DFT results

DFT-HSE06 predicts that H substituting for O (4-fold site) in Zn3V2O8 [Cmce] (1 in 16) (remark: doubtful: it includes the strain energy of another functional's geometry) has a substitution energy of 4.47 eV.

DFT-HSE06 predicts that Sn substituting for Ge in Ti4Co7Ge6 [Im-3m] (1 in 12) (remark: doubtful: it includes the strain energy of another functional's geometry) has a substitution energy of 1.25 eV.

SCAN+rVV10 predicts that Ti_Zr in ordered Hf0.5Zr0.5B2 [No. 191] (1/4 substitution) has a substitution energy of 0.21 eV.

DFT-PBEsol gives Te_I in NaH4O2I [No. 2] (1/6 substitution) a substitution energy of 2.58 eV.

DFT-r2SCAN gives Sn_Al in LaPt3Al2 [No. 191] (1/12 substitution) a substitution energy of 1.48 eV.

DFT-r2SCAN gives Mn substituting for Cd in CdCN2 [R-3m] (1 in 13) a substitution energy of -1.09 eV.

DFT-HSE06 gives N_C in Si2C (disilicon carbide) [No. 141] (1/10 substitution) a substitution energy of 0.37 eV.

DFT-PBEsol gives Zn_Rh (12-fold site) in Rh2Al5 [No. 194] (1/8 substitution) a substitution energy of 3.32 eV.

PET-OMat-S (machine-learned potential) gives Au_Al in 211 MAX phase Nb2AlC (1/8 substitution) a substitution energy of 0.42 eV.

DFT-HSE06 gives Pd_Pt in MgIrPtZn [No. 216] (1/8 substitution) a substitution energy of 0.19 eV.

MS-PBEl predicts that Rb at the K position (6-fold site) in K3ReH6 [Fm-3m] (1 in 12) (remark: doubtful: the cells may differ in a second way, such as a distortion that only some of them made, so their differences needn't come from the stated change) has a substitution energy of 0.18 eV.

MACE-MPA-0 (machine-learned potential) predicts that Fe_Pd in C11b Ti2Pd (1/9 substitution) has a substitution energy of 1.07 eV.

DFT-PBEsol gives Pb_Bi in a sheet of SiBiTe3 (1/6 substitution) a substitution energy of 0.32 eV.

DFT-PBEsol gives Ni_Pd in PdCuAl2 [No. 225] (1/8 substitution) a substitution energy of 0.48 eV.

PET-OMat-S (machine-learned potential) predicts that Cd_Sb (8-fold site) in Ce3TiSb5 [No. 193] (1/20 substitution) has a substitution energy of 1.13 eV.

DFT-HSE06 predicts that Te_Sb (next to 1 Al and 3 In) in ordered In0.5Al0.5As0.5Sb0.5 [No. 160] (1/8 substitution) (remark: doubtful: it includes the strain energy of another functional's geometry) has a substitution energy of 0.30 eV.